Computed values

orthorhombic ZrSc2GeO7 (#36)
functional: DFT-LDA
remark: doubtful: it includes the strain energy of another functional's geometry
E_form: -3.19 eV atom⁻¹

orthorhombic NbCu3Se2S2 (#35), under biaxial strain of -0.5% in the (001) plane
functional: r2SCAN meta-GGA
distance from selenium to the furthest atom in its first coordination sphere: 2.476 Å
strain along the (001) plane normal: 0.168 %

monoclinic Bi2Ba2O5 (#14), +2.4% (001) biaxial strain, out-of-plane dimension fixed
functional: GGA-PBE
electron effective mass: 0.66 mₑ

VMoSe5 (I4mm)
functional: MS2
remark: doubtful: it includes the strain energy of another functional's geometry
E_form: 0.06 eV atom⁻¹

NiIBr, sheet, +1% biaxial strain in its plane
functional: GGA-PBEsol
net magnetic moment μ: 0.67 μB per atom

orthorhombic Al2Zn3Ge3N8 (#35), +2.25% (001) biaxial strain, out-of-plane dimension fixed
functional: DFT-LDA
mean density of states in a window of roughly ±0.4 eV centred on E_F: 0.027 states/eV per atom

rhombohedral ordered Cd0.5Hg0.5Se (#160)
functional: GGA-PBEsol
V/N: 28.6 Å³/atom

Ni2Ge (P63/mmc)
functional: WC
V/N: 11.5 Å³/atom